{"compound": "ScZr5N6", "space_group": "C2/m", "method": "PBEsol", "density of states within about 0.4 eV of the Fermi energy [states/eV per atom]": 0.282, "Hill-averaged shear modulus G_H [GPa]": 167.0, "Hill-averaged Young's modulus [GPa]": 412.9, "polycrystalline Poisson's ratio ν (Hill average)": 0.236, "polycrystalline longitudinal elastic wave velocity v_l [km/s]": 8.349, "speed of sound (shear waves, polycrystal) [km/s]": 4.907}